Calculated properties

| Compound | Symmetry | System | Method | Remark | Result |
|---|---|---|---|---|---|
| CuBr (bulk) | F-43m | etch reaction CuBr(s) + 2 NH3(g) → CuBr(NH3)2(g) | r2SCAN+rVV10 | - | overall ΔE per removed atom 0.24 eV |
| wurtzite GaN with Be on 8.33% of the cation sites and Hf on 8.33% of the cation sites | - | stress-free, one quasi-random Ga40Be4Hf4N48 cell, uniform polarization reversal through the layered hexagonal structure | r2SCAN | not checked against measurements | activation barrier for ferroelectric switching 370.4 meV per formula unit; energy offset of the reversed-polarization state from the starting state, without dopant migration -5.1 meV per formula unit; spontaneous polarization P_s (half the switched charge along c) 129.6 μC cm⁻² |
| Si-H bond of Si(SiH3)2(OH)-H, a model cluster for silicon, oxidized by aqueous H2O2 in the presence of HCl | - | nonconcerted oxidation, 3 additional explicit H₂O, 1 M preformed etchant complex | r2SCAN-D4/SMD//B3LYP-D4 | this method missed its lab check; the change with temperature is unreliable | log10 of the reaction rate per bond in 1/s from the Eyring equation at 80 °C with the preassociated etchant complex at 1 M 1.2 |
| α-Al2O3 | R-3c | interstitial Pt, charge -1, spin 1/2, about C1 symmetry, nucleus: Al with 5 O at 1.84 to 1.94 Å, 2.29 Å from the atom with the most spin | PBEsol on HSE06 geometries | this charge is never the stable one | ²⁷Al nuclear quadrupole coupling constant (NQCC) -11.5 MHz; spin-up minus spin-down electron count in the atom's Voronoi cell 0.064 electrons |
| silicon-doped wurtzite AlN (6.25% of the cation sites) with 2.08% compensating cation vacancies | - | film orientation (0001), biaxial strain -2%, one Al44Si3N48 SQS, switching path: uniform, via layered hexagonal | HSE06 on r2SCAN+rVV10 geometries | not checked against measurements | activation barrier for ferroelectric switching 553.1 meV per formula unit |
| COH/RuAl(110) with mixed Al/Ru termination | - | - | r2SCAN+rVV10//rev-vdW-DF2 | the same calculation in rev-vdW-DF2 missed its lab check; the slab's lower magnetic state isn't used | formation energy w.r.t. CH4(g) + H2O(g) + H2(g) 0.96 eV |
| amorphous Ga-Zn mixed oxide with a molar Ga-to-Zn ratio of 1:1 | - | Ga atom (neighbours O at 1.87, 1.88 and 1.90 Å; H at 1.54 Å; nearest metal Zn at 3.08 Å; 1.54 Å from the defect) at an O vacancy holding two H (charge 0; as two H on metals; the missing O was bonded to 2 Ga and 1 Zn; nearest metals Ga at 1.8 Å, Ga at 2.1 Å, Zn at 2.1 Å, Ga at 3.5 Å and Zn at 3.7 Å) | HSE06 ΔSCF on r2SCAN geometries | not checked against measurements; a learned potential made the glass | Ga 2p chemical shift in binding energy, referenced to the average of all Ga sites in the defect-free film 0.08 eV |
| amorphous In-Ga-Zn-O (In:Ga:Zn = 10:1:1) | - | O atom (bonded to 3 In and 1 Zn at 2.03 to 2.35 Å), defect-free, melt-quenched sample 6 | r2SCAN with semicore states | such values missed their lab check; a learned potential made the glass | oxygen-17 quadrupolar coupling C_Q 1.46 MHz |
| bare rutile SnO2(110) | - | ordered monolayer of the sulfonic acid C12H26O3S (R-SO3H → RSO3* + H*, R = dodecyl, H* on a surface anion) | r2SCAN+rVV10 on rev-vdW-DF2 geometries | not checked against measurements; sensitive to the slab's thickness; a small difference, which magnifies errors; at one density or more, not every molecule is bonded to the surface | differential reaction energy per molecule from 3.11 to 4.66 molecules/nm² (negative = favorable) -2.1 eV |
| amorphous In-Ga oxide (In:Ga = 2:1) | - | O atom (bonded to 2 In and 1 Ga; 3.83 Å from the defect) at an O vacancy holding one H (charge -1; as H on metal; the missing O was bonded to 1 In and 2 Ga; nearest metals Ga at 1.8 Å, Ga at 2.0 Å, In at 2.4 Å, Ga at 2.8 Å and In at 3.1 Å) | HSE06 on r2SCAN geometries | such values missed their lab check; a learned potential made the glass; it may ionize in a larger cell; metals trap two of the electrons, and in HSE06 such forms are almost never as stable as charge +1 | oxygen-17 quadrupolar coupling C_Q 6.25 MHz |
| H abstraction step Ir(N,N′-dimethylacetamidinate)(CO)2* → Ir(CH3NC(CH3)NCH2)(CO)2* + H* on iridium(111) at an O precoverage of 7.4 nm⁻² | - | 1.61 nm² cell, Me-amd: N,N'-dimethylacetamidinate | harmonic transition-state theory on RPBE//rev-vdW-DF2 | may be too fast, as any rise to the separated fragments isn't counted | log₁₀ of the reaction probability per gas-surface collision at 300 °C, without blocking by the layer -16.0 |
| C | Fd-3m | Al on C's site next to interstitial H, net spin 0 μB at charge 0 and 1 μB at charge -1 | DD-r2SCAN | the pair isn't bound at some charges; one vibration describes it poorly; such values missed their lab check | Huang–Rhys factor in charge state 0, starting from the geometry of charge state -1 13; effective vibrational quantum ħΩ at charge 0 along the generalized coordinate Q between charge states 0 and -1 136 meV; effective vibrational quantum ħΩ at charge -1 along the generalized coordinate Q between charge states 0 and -1 109 meV; spectral width of the emission at T = 0 K (h⁺ capture, initial q = -1) 0.20 eV |
| Si2H6* dissociation into SiH3SiH2* and H* on Si-terminated TaSi2(10-12) with 15.7 preadsorbed F atoms per nm² | - | lateral cell area: 1.53 nm² | harmonic transition-state theory on rev-vdW-DF2 | this method missed its lab check on clean surfaces' barriers; the layer has a lower arrangement that the search missed; the surface itself rearranges; counts from the reactant's rearranged layer; the search may have missed a lower arrangement of the layer; may include a further rebuilding of the surface | log₁₀ of the reaction probability per gas-surface collision at 300 °C, without blocking by the layer -7.2 |
| gas-phase dissociation Mn(OH)(acac)⁻ → Mn(acac)⁻ + OH | - | acac: acetylacetonato | ωB97M-V//ωB97X-D3(BJ) | not checked against measurements; spin-contaminated | ΔE_diss(0 K) 4.25 eV |
| BAs (F-43m) with a substitutional zinc concentration of 1.1×10²¹ cm⁻³ (3.12% of the boron sublattice) | - | neutral dopants in a periodic supercell, undoped r2SCAN lattice parameters, without SOC | r2SCAN | not checked against measurements | theoretical bandgap of the undoped material 1.368 eV |
| otherwise H-passivated 4H-SiC (11-20) surface | - | reaction CH3* + H* → CH2* + H2(g) (elimination from an adsorbed fragment; the group's H leaves with the other site's H) at two bonded surface atoms (Si-CH3 and C-H), lateral cell size 1.07 nm² | HSE06-D3(BJ)//r2SCAN+rVV10 | its k-points omit Γ, so the gap may be too wide | theoretical electronic gap of the thin slab model with its surface states prior to the reaction step 4.53 eV; slab HOMO energy vs. vacuum before reaction -5.89 eV; position of the initial slab's lowest empty electronic state relative to E_vac -1.36 eV; theoretical thin-slab band gap including surface states at the transition state 2.59 eV |